Relaxed structures from a DFT study of the reaction SiH3N(CH3)2* → N(CH3)2* + SiH3* on Si-terminated tetragonal MoSi2(112) precovered with 5.6 I per nm²

They can include metastable forms and reference structures, such as a clean host or a free molecule. Learned potentials proposed many of the starting structures, and made any amorphous part.

A slab (I7Mo24Si60), relaxed in rev-vdW-DF2 with the first 48 atoms held:
91
Lattice="12.8556 0 0 -3.222 9.6417 0 0 0 25" pbc="T T F"
Si 3.178 3.18 6
Si 9.606 3.18 6
Si -0.039 6.394 6
Si 6.389 6.394 6
Si 3.172 9.608 6
Si 9.6 9.608 6
Si 5.609 2.397 6.673
Si 12.036 2.397 6.673
Si 2.392 5.611 6.673
Si 8.82 5.611 6.673
Si -0.825 8.825 6.673
Si 5.603 8.825 6.673
Mo 1.581 1.583 7.321
Mo 8.009 1.583 7.321
Mo 4.793 4.797 7.321
Mo 11.22 4.797 7.321
Mo 1.576 8.011 7.321
Mo 8.004 8.011 7.321
Si 3.982 0.769 7.968
Si 10.41 0.769 7.968
Si 0.765 3.983 7.968
Si 7.193 3.983 7.968
Si 3.977 7.197 7.968
Si 10.404 7.197 7.968
Si 3.196 3.199 8.641
Si 9.624 3.199 8.641
Si -0.02 6.413 8.641
Si 6.407 6.413 8.641
Si 3.191 9.627 8.641
Si 9.619 9.627 8.641
Mo 5.597 2.385 9.289
Mo 12.024 2.385 9.289
Mo 2.38 5.599 9.289
Mo 8.808 5.599 9.289
Mo -0.836 8.813 9.289
Mo 5.591 8.813 9.289
Si 1.57 1.571 9.937
Si 7.997 1.571 9.937
Si 4.781 4.785 9.937
Si 11.209 4.785 9.937
Si 1.564 7.999 9.937
Si 7.992 7.999 9.937
Si 4 0.787 10.609
Si 10.428 0.787 10.609
Si 0.784 4.001 10.609
Si 7.212 4.001 10.609
Si 3.995 7.215 10.609
Si 10.423 7.215 10.609
Mo 9.606 3.203 11.247
Mo 3.201 9.628 11.247
Mo 3.195 3.197 11.254
Mo -0.036 6.403 11.269
Mo 6.408 6.386 11.27
Mo 9.618 9.606 11.259
Si 5.612 2.403 11.871
Si 12.015 2.397 11.857
Si 2.411 5.604 11.856
Si 8.75 5.658 11.858
Si -0.828 8.829 11.86
Si 5.623 8.821 11.865
Si 8.039 1.606 12.612
Si -1.494 4.761 12.592
Si 1.609 1.57 12.749
Si 4.799 4.773 12.726
Si 1.589 8.004 12.735
Si 8.027 8.016 12.788
Mo 4.025 0.782 13.104
Mo 3.994 7.215 13.103
Mo 10.441 0.804 13.157
Mo 0.832 4.012 13.174
Mo -2.379 7.268 13.227
Mo 7.224 3.93 13.296
Si 6.314 6.579 13.844
Si 3.216 9.539 13.813
Si -3.199 9.608 13.839
Si 3.243 3.142 13.851
Si 0.05 6.375 13.856
Si 9.487 4.963 14.006
Si -0.654 2.338 14.313
Si -0.524 8.77 14.44
Si 5.764 2.139 14.489
Si 9.406 2.682 14.482
Si 2.596 5.548 14.473
Si 5.615 8.895 14.502
I 6.545 5.056 15.873
I 9.908 6.58 15.975
I -0.62 9.101 16.931
I 5.735 1.804 16.992
I 9.804 2.739 17.007
I 2.416 5.515 16.974
I 5.597 8.592 16.991
